DFT results

At the PBE+D3(BJ) level, rhombohedral InGaSeTe in R3m shows a harmonic average of the effective mass of holes over crystal directions of 0.123 m_0.
At the rVV10+U level, tetragonal AgBiMo2O8 in I-4 (remark: doubtful) shows a harmonic average of the effective mass of holes over crystal directions of 7.274 m_0.
According to r2SCAN meta-GGA, tetragonal CsKSn4Cl10 in I422 has a harmonic average of the effective mass of holes over crystal directions of 1.730 m_0.
According to r2SCAN meta-GGA, monoclinic SrMgO4 in P21/c has a harmonic average of the effective mass of holes over crystal directions of 2.492 m_0.
According to GGA-PBE, triclinic HfGeSi2N4O2 in P1 has a harmonic average of the effective mass of holes over crystal directions of 2.138 m_0.
According to PBE+D4, a sheet of In2TeSe in R3m (3 layers) has a harmonic average of the effective mass of holes over crystal directions of 1.250 m_0.
At the GGA-PBEsol level, monoclinic Sc3Al2N5 in C2/m shows a harmonic average of the effective mass of holes over crystal directions of 0.419 m_0, an arithmetic mean of the Voigt and Reuss shear moduli of 159.2 GPa, a Hill Young's modulus E_H of 386.0 GPa and a frequency of the highest optical mode at Γ in the computed cell of 678.0 cm^-1.
At the DFT-LDA level, a free-standing 2D crystal of trigonal CuI in P3m1 (1L) shows a harmonic average of the effective mass of holes over crystal directions of 0.434 m_0.
At the PBE+D3(BJ) level, monoclinic GaAl3O6 in Cm shows a harmonic average of the effective mass of holes over crystal directions of 4.206 m_0.
At the PBE+D3(BJ) level, a free-standing 2D crystal of monoclinic ZrSn2S6 in C2/m (2-layer) (remark: doubtful) shows a harmonic average of the effective mass of holes over crystal directions of 0.411 m_0.
According to GGA-PBE, monoclinic Mg5ZnGaAl3O12 in Cm (remark: doubtful) has a harmonic average of the effective mass of holes over crystal directions of 3.545 m_0.
According to GGA-PBEsol, AlInPAs in Pm has a harmonic average of the effective mass of holes over crystal directions of 0.179 m_0 and a ΔE_mix vs. Pm In2PAs and Pm Al2PAs of 10.71 meV/atom.
At the GGA-PBE level, monoclinic NaSbO2 in C2/c shows a harmonic average of the effective mass of holes over crystal directions of 1.077 m_0, an arithmetic mean of the Voigt and Reuss shear moduli of 17.58 GPa, a Hill Young's modulus E_H of 44.04 GPa, a frequency of the highest optical mode at Γ in the computed cell of 571.1 cm^-1, a Poisson's ratio (Hill) of 0.253 and a longitudinal sound velocity v_l (polycrystalline) of 3.422 km/s.
At the vdW-DF-cx level, Hf3SnSi2Ge2O16 in Pmm2 shows a harmonic average of the effective mass of holes over crystal directions of 1.569 m_0.
According to RPBE, Mg2TiGeO6 in R3 has a harmonic average of the effective mass of holes over crystal directions of 1.660 m_0.
At the PBE+D3(BJ) level, orthorhombic WMoSTe2Se in Pmn21 shows a harmonic average of the effective mass of holes over crystal directions of 1.116 m_0 and a ΔE_mix vs. Pmn21 WMoSSe3 and Pmn21 WMoSTe3 of -17.08 meV/atom.
According to DFT-LDA, tetragonal Cs2SnBr5Cl in I4mm (remark: doubtful) has a harmonic average of the effective mass of holes over crystal directions of 0.928 m_0.
At the GGA-PBEsol level, monoclinic Ga2Al2SiO8 in C2/m shows a harmonic average of the effective mass of holes over crystal directions of 3.422 m_0.
At the PBE+D3(BJ) level, a free-standing 2D crystal of monoclinic InGaSe2 in Cm (1L) shows a harmonic average of the effective mass of holes over crystal directions of 2.461 m_0.
At the r2SCAN meta-GGA level, monoclinic SnPbSi2O8 in Pm shows a harmonic average of the effective mass of holes over crystal directions of 2.060 m_0.
At the WC level, monoclinic BiSbSeTe2 in Cm shows a harmonic average of the effective mass of holes over crystal directions of 0.260 m_0.
According to r2SCAN meta-GGA, orthorhombic Sc6AlIn3N10 in Amm2 has a harmonic average of the effective mass of holes over crystal directions of 0.550 m_0 and a ΔE_mix vs. I4/mmm Sc3In2N5 and I4/mmm Sc3Al2N5 of 12.28 meV/atom.
According to r²SCAN+D3(BJ), monoclinic H4CdZnO4 in P2/m has a harmonic average of the effective mass of holes over crystal directions of 1.214 m_0.
At the GGA-PBE level, NaLiTaNbO6 in R3 shows a harmonic average of the effective mass of holes over crystal directions of 2.954 m_0, an arithmetic mean of the Voigt and Reuss shear moduli of 56.39 GPa, a Hill Young's modulus E_H of 142.9 GPa, an elastic stiffness constant C11 of 187.4 GPa, an elastic stiffness constant C12 of 50.98 GPa and an elastic stiffness constant C13 of 60.02 GPa.